Simulation summary

## alpha-Si3N4, B atom occupying a Si lattice site (BSi)
the study of a defect (r²SCAN, against HSE06's band edges, with one trapped carrier's self-interaction removed) results
defect's formation energy in mid-gap, under the growth that favours it: 1.20 eV

## Ga2AlTe3 (C2/m)
r²SCAN+rVV10 results
density: 4.91 g/cm³
energy above competing phases: 0 meV/atom
cohesive energy: 3.30 eV/atom

## Er2Te4O11 (#15)
r²SCAN results
remark: without LO-TO splitting
highest zone-center phonon frequency: 793 cm-1

## AlO (#58)
r²SCAN results
net magnetic moment: 0.0 μB/atom

## RbC4O3N2H4I (#14)
r²SCAN, with faces that a learned potential relaxed and DFT didn't results
formation energy of a 5 nm particle, from slabs that a learned potential relaxed and DFT didn't: -0.709 eV per atom

## BaPd6Ga4 (P-6m2)
r²SCAN results
density: 9.27 g/cm³
energy above competing phases: 20 meV/atom
cohesive energy: 4.15 eV/atom
states at Fermi level: 0.41 per eV per atom

## Nb4Re (R-3m)
r²SCAN results
volume: 17 Å³/atom

## BeHf3N(011) surface (#63)
r²SCAN results
surface energy: 2.2 J/m2